HSE06 predicts that an Ag substitutional on Pt (AgPt) in NiPtHf2Si2 (R3m) (1 in 4) (remark: doubtful: it includes the strain energy of another functional's geometry) has an energy of substitution of 4.04 eV. PBEsol predicts that the (11-20) surface of LaAuAsH (P3m1) (13.0 Å film) has a surface energy σ of 0.89 J/m². HSEsol predicts that a (11-20) slab of CdPb2STe2 (P-3m1) (4.3 Å film) has a computed E_gap of 1.77 eV. r2SCAN+D3(BJ) predicts that a Nb substitutional on Hf (NbHf) (site 1 of 2) in TaHf2TiSe8 (P2/m) (1 in 4) has an energy of substitution of 1.89 eV. SevenNet-0 (machine-learned potential) predicts that InAuZr (P63/mmc) has a volume per atom of 21.0 A^3/atom. r2SCAN+D3(BJ) predicts that a neutral C interstitial (C_i) in Ga2In6Sr (P4/mmm) (36-atom cell, from the pure elements) (remark: doubtful: it includes the strain energy of another functional's geometry) has a defect formation enthalpy ΔHf of 2.51 eV. LDA gives Hf3S3Se2Te (Cm) (remark: doubtful: it includes the strain energy of another functional's geometry) an enthalpy of formation of -1.47 eV per atom. r²SCAN gives an Y substitutional on Ca (YCa) (10-fold site) in Pt2Ca5 (P-1) (1 in 20) an energy of substitution of -0.05 eV. PET-MAD-S 1.6 (machine-learned potential) predicts that a neutral Mg antisite on the Ag site (MgAg) in Ag3Mg4 (R-3) (28-atom cell, Ag-rich) has a defect formation enthalpy ΔHf of 0.85 eV. BLYP predicts that a (100) slab of Au2RhSc (I-4m2) (8.1 Å film) has a computed E_gap of 0.00 eV. HSE06 gives SnGe2STe2 (Pm) a computed largest Eg near the Fermi energy of 1.141 eV and a computed energy separation between the highest filled and lowest empty states of 1.141 eV. LDA gives a (100) slab of AlCu2BS4 (I-4) (5.1 Å film) (remark: doubtful: the cells may differ in a second way, such as a distortion that only some of them made, so their differences needn't come from the stated change) a computed minimum direct band gap of 1.516 eV. r²SCAN gives the (10-10) surface of Ga6SbAs5 (P31m) (12.1 Å film) an ionization energy of 5.14 eV. r2SCAN+SOC predicts that a neutral Zn vacancy defect (VZn) in ZnCu2Zr2 (P4/mbm) (30-atom cell) has a DOS within ~0.4 eV of EF of 0.877 states/eV per atom. r2SCAN+D3(BJ) gives a Nb substitutional on Mg (NbMg) in wurtzite magnesium telluride (P63mc) (1 in 24) a net spin magnetization integrated over the cell of 3 Bohr magnetons and a max. atomic spin moment ms of 2.148 Bohr magnetons. r²SCAN gives a two-dimensional structure of CrSCl (chromium sulfide chloride) (Pmmn) (1 layer) a CBM depth below vacuum of 5.79 eV.